r2SCAN meta-GGA gives AuRuY2 (space group P4/mmm) a real part of the dielectric function at 633 nm of -1.4 and an optical dielectric constant (imaginary part, 633 nm) of 14. r2SCAN meta-GGA predicts that Hf3Mn2Ni (space group P4/mmm) has an average Hf Bader charge of 1.20 e, an average Mn Bader charge of -1.16 e and an average Ni Bader charge of -1.28 e. r2SCAN+rVV10 shifted to the HSE06 gap gives Pr4N2Te3 (space group Pnma) a static index of refraction (electronic only) of 2.86, an ε∞ of 8.17, a n(589 nm) of 3.35, a long-wavelength birefringence of 0.153, a birefringence (λ = 589 nm) of 0.493 and an optical absorption edge at 1 μm⁻¹ (direct transitions only) of 1.89 eV. r2SCAN+rVV10 gives Eu4OI6 (space group P63mc) a local magnetic moment on O of -0.09 μB. r2SCAN meta-GGA predicts that Li6Zn3B4O12 (space group P-1) has a shear elastic modulus of 38.5 GPa, a Young's modulus of 100 GPa, a Poisson's ratio of 0.30, a mass per unit volume of 3.16 g/cm³, an inverse volume compressibility of 73.2 GPa and a universal anisotropy of 2.1. r2SCAN meta-GGA gives AuSr2Ge3 (space group Fmmm) an average Sr Bader charge of 1.42 e, an average Au Bader charge of -1.04 e and an average Ge Bader charge of -0.60 e. r2SCAN meta-GGA gives TaTiInO6 (space group P-31c) a Pugh ratio (K/G) of 2.11, a longitudinal elastic wave velocity (vl) of 6.59 km/s, a vt of 3.55 km/s, a Debye-averaged speed of sound of 3.96 km/s, a Debye temperature θD of 521 K and a κL,min of 1.5 W m-1 K-1. r2SCAN meta-GGA predicts that Sc4PtCu2Ga (space group R-3m) has a bulk modulus of 106 GPa. r2SCAN meta-GGA gives Nb5Sn (space group Cmmm) a position of the reflectivity dip of 480 nm and a R_min at the reflectivity dip of 51 %. r2SCAN meta-GGA gives FeAl3Si2 (space group I4cm) (remark: metallic, and in good metals electrons carry most of the heat) an electronic thermal conductivity from the Wiedemann–Franz law at room temperature of 8.2 W m-1 K-1, a Pugh ratio (K/G) of 1.51, a longitudinal elastic wave velocity (vl) of 8.00 km/s, a vt of 4.75 km/s, a Debye-averaged speed of sound of 5.26 km/s, a Debye temperature θD of 645 K and a κL,min of 1.7 W m-1 K-1. r2SCAN meta-GGA predicts that langbeinite K2Mg2S3O12 has a per-atom electron population of the occupied K(3p) states of 6.0, an occupied K 3p band center relative to the valence band maximum of -11.28 eV, a per-atom electron population of the occupied S(3p) states of 1.2, an occupied S 3p band center relative to the valence band maximum of -6.09 eV, a per-atom electron population of the occupied O(2p) states of 5.0 and an occupied O 2p band center relative to the valence band maximum of -2.78 eV. HSE06 hybrid DFT predicts that MgSeO3 (space group Pnma) has a calculated Eg of 6.24 eV. r2SCAN+rVV10 predicts that Rb4K2BiSb (space group P-6m2) has a V/N of 46.7 Å³ per atom. r2SCAN meta-GGA predicts that Ga6MgLa (space group Pmm2) has a real part of the dielectric function at 633 nm of -18 and an optical dielectric constant (imaginary part, 633 nm) of 29. r2SCAN meta-GGA gives LaNiPdP2 (space group P4/nmm) (remark: metallic, and in good metals electrons carry most of the heat) a Pugh ratio (K/G) of 2.05, a longitudinal elastic wave velocity (vl) of 5.54 km/s, a vt of 3.01 km/s, a Debye-averaged speed of sound of 3.36 km/s, a Debye temperature θD of 392 K and a κL,min of 0.99 W m-1 K-1. r2SCAN meta-GGA predicts that Ir5CuS8 (space group F-43m) has an average Bader volume per Cu atom of 14.2 Å³, an average Bader volume per Ir atom of 16.6 Å³ and an average Bader volume per S atom of 17.8 Å³. HSE06 hybrid DFT gives Li2AgC2O6 (space group P-1) a calculated minimum direct energy gap of 2.21 eV. r2SCAN meta-GGA predicts that Sr3MgIn (space group Cmcm) (remark: metallic, and in good metals electrons carry most of the heat) has a Pugh ratio (K/G) of 1.42, a longitudinal elastic wave velocity (vl) of 3.40 km/s, a vt of 2.05 km/s, a Debye-averaged speed of sound of 2.26 km/s, a Debye temperature θD of 199 K and a κL,min of 0.36 W m-1 K-1. r2SCAN meta-GGA predicts that BiAuPd2 (space group P4/mmm) has a mean interband ε″ (800–2500 nm) of 34. r2SCAN meta-GGA predicts that Ba2CaZn3Ge4 (space group P-4m2) has an interband imaginary permittivity ε″ at 3 eV of 15 and an interband imaginary permittivity ε″ at 5 eV of 6.5. r2SCAN+U predicts that CrCoMg14O16 (space group P4/mmm) has an average Mg Bader charge of 1.74 e, an average Co Bader charge of 0.98 e, an average Cr Bader charge of 1.64 e and an average O Bader charge of -1.69 e. r2SCAN meta-GGA predicts that Sn3Rh6SrSi (space group P-6m2) has an elastic constant C11 of 236 GPa, an elastic constant C12 of 112 GPa, an elastic constant C13 of 122 GPa, an elastic constant C33 of 223 GPa and an elastic constant C44 of 93.4 GPa. r2SCAN meta-GGA predicts that CuSiP2 (space group I-42d) has an average Cu Bader charge of 0.31 e, an average Si Bader charge of 2.00 e and an average P Bader charge of -1.15 e. r2SCAN+rVV10 predicts that AuGdEuTe3 (space group P2_1/m) has a Te-5p N(EF) per eV per Te atom of 0.009.